Computed values

harmonic transition-state theory on RPBE//rev-vdW-DF2 predicts that the surface reaction Mo((CH₃)₃CN)_ads → Mo_ads + (CH₃)₃CN_ads on Mo(111) has a log10(kf/s⁻¹) at 200 °C of 2.8, a log10(kf/s⁻¹) at 300 °C of 4.5, a log10(kf/s⁻¹) at 400 °C of 5.7 and a log₁₀(k_−1/s⁻¹), reverse step, per site with θ = 1 for each reacting adsorbate, T = 300 °C of 8.3.

harmonic transition-state theory on rev-vdW-DF2 predicts that *C₂H₅ → *CH₃CH + *H over Ir(111) (remark: this method missed its lab check on barriers) has a log10(kf/s⁻¹) at 200 °C of 10.2, a log10(kf/s⁻¹) at 300 °C of 10.6, a log10(kf/s⁻¹) at 400 °C of 10.9 and a log₁₀(k_−1/s⁻¹), reverse step, per site with θ = 1 for each reacting adsorbate, T = 300 °C of 8.4.

harmonic transition-state theory on rev-vdW-DF2 gives the reaction Si(CH3)2(OC(CH3)(CHC(CH3)(O)))* → Si(CH3)(OC(CH3)(CHC(CH3)(O)))* + CH3* on Ru(0001) (remark: this method missed its lab check on barriers) a log10(kf/s⁻¹) at 200 °C of 10.2, a log10(kf/s⁻¹) at 300 °C of 10.7, a log10(kf/s⁻¹) at 400 °C of 11.0 and a log₁₀(k_−1/s⁻¹), reverse step, per site with θ = 1 for each reacting adsorbate, T = 300 °C of 5.9.

harmonic transition-state theory on RPBE//rev-vdW-DF2 gives scission of surface-bound Rh(CH₂CHCH₂)₂ into surface-bound Rh(CH₂CHCH₂) and CH₂CHCH₂ on Rh(111) a log10(kf/s⁻¹) at 200 °C of 10.4, a log10(kf/s⁻¹) at 300 °C of 10.9, a log10(kf/s⁻¹) at 400 °C of 11.3 and a log₁₀(k_−1/s⁻¹), reverse step, per site with θ = 1 for each reacting adsorbate, T = 300 °C of 6.6.

harmonic transition-state theory on optB88-vdW//rev-vdW-DF2 gives CH₃C* → CH₃* + C* on Si-terminated CoSi₂(111) (remark: the same calculation in rev-vdW-DF2 missed its lab check on barriers; the surface itself rearranges) a log10(kf/s⁻¹) at 200 °C of -8.8, a log10(kf/s⁻¹) at 300 °C of -5.1, a log10(kf/s⁻¹) at 400 °C of -2.5 and a log₁₀(k_−1/s⁻¹), reverse step, per site with θ = 1 for each reacting adsorbate, T = 300 °C of -0.6.